First-principles data

1. LuCoGaO4 (space group Cm), at 6 GPa: r2SCAN+rVV10 conduction-band effective mass 0.40 m_0
2. C26H8Br2F14N2O4 (space group P-1): HISS+SOC (remark: doubtful) conduction-band effective mass 3.34 m_0
3. Mg4CdBeS6 (space group P2/m): TASK conduction-band effective mass 0.37 m_0
4. Mn2HgGeO6 (space group R3, No. 146): DFT-r2SCAN conduction-band effective mass 0.41 m_0
5. ferroelectric orthorhombic HfO2, -2.25% [001] uniaxial strain: HLE16 conduction-band effective mass 1.61 m_0
6. Ge2HfCl7F (space group Cm, No. 8): DFT-HSE06 conduction-band effective mass 0.65 m_0
7. ZnHg3Mg2S6 (space group P3m1, No. 156), P = 1 GPa: EV93 conduction-band effective mass 0.17 m_0
8. Si2HCl5 (space group P2_1/c, No. 14), P = 1.5 GPa: HSEsol (remark: doubtful) conduction-band effective mass 1.89 m_0
9. C2H12Ga2N2 (space group P2_1/c, No. 14): r2SCAN+D3(BJ) (remark: doubtful) conduction-band effective mass 1.09 m_0
10. Pb3Sn2SeTe4 (space group Cm): DFT-r2SCAN (remark: doubtful) conduction-band effective mass 0.14 m_0
11. InHg2RbTe4 (space group I222, No. 23): rSCAN conduction-band effective mass 0.26 m_0
12. BaB2PbO6 (space group R-3, No. 148): vdW-DF2 conduction-band effective mass 1.01 m_0